First-principles data

r²SCAN+U predicts that a configurationally random alloy of Mg(VxAl1−x)2O4 (x = 0.25) [I41/amd] has an E_mix of 10.6 meV atom⁻¹, an Ω (regular solution model) of 0.197 eV per shared site, a density of 3.75 g/cm^3 and a (V − V_Vegard)/V_Vegard of 0.2 %.